First-principles data

Formula, Symmetry, Method, Remark, Formation energy [eV/atom], observed
SrSnSO6, P312, r²SCAN+rVV10, -, -1.83, -
RbHgBiBr3Cl3, P1, PBEsol+D3(BJ), doubtful: it includes the strain energy of another functional's geometry, -1.14, -
rock-salt HfC, Fm-3m, TM, -, -1.08, "formation enthalpy = -227 kJ/mol (298 K, combustion calorimetry)"
CdY2SiO6, R-3, DFT-LDA, doubtful: it includes the strain energy of another functional's geometry, -3.10, -
ordered Cs1.5Na1.5H2F, Amm2, vdW-DF2, -, -1.07, -
PtTeClF, P-1, rev-vdW-DF2, -, -0.88, -
CrReNi8, P4/m, HSE06 hybrid DFT, -, 0.28, -
MgS, F-43m, RPA@r²SCAN, doubtful: it includes the strain energy of another functional's geometry, -1.78, "MgS (Fm-3m): formation enthalpy = -346 kJ/mol, or -1.793 eV/atom (298.15 K)"
Ba2AuCu, R3m, HSE06 hybrid DFT, -, -0.39, -
In2Al5As7, R3m, r2SCAN meta-GGA, -, -0.54, -
In2Al3N4Sb, Cm, DFT (PBEsol), -, -0.48, -
YNiBi, P63/mmc, HSE06 hybrid DFT, -, -0.71, -
WMo2Ni, I4/mmm, r2SCAN meta-GGA, -, 0.25, -
KInH2, Cmcm, MACE-MPA-0 (machine-learned potential), -, -0.16, -
Pd5Tl, Cmmm, PET-OMat-S (machine-learned potential), -, -0.14, -
La4AsPBr4, C2/m, r²SCAN+D3(BJ), -, -2.19, -